Calculated properties

Crystal	Symmetry	Theory	Theoretical band gap [eV]
MoPo2	#194	HSE06	1.00